Calculated properties

* TaN (tantalum nitride) (P-62m, no. 189), dissolved Ag, chemical-potential range limited by precipitation of the pure elements or by vacancies forming spontaneously, without other compounds as competing phases: r2SCAN meta-GGA (remark: this method missed its lab check; may not be converged with the cell's size; this route is in doubt) equilibrium activation energy of diffusion by Ta vacancies, from its most stable site (Ta-rich) 6.88 eV, equilibrium activation energy of diffusion by Ta vacancies, from its most stable site (N-rich) 4.18 eV